Calculated properties

Compound  Symmetry  Theory  Electric field gradient V$_{zz}$ at Zn [×10²¹ V/m²]  η of the EFG at Zn  Size of the Zn NMR quadrupolar coupling C$_Q$ [MHz]  Highest-frequency Zn NQR line [MHz]
Au2 Mg5 Zn1  No. 55  DFT-r2SCAN  -2.87  0.92  8.46  2.27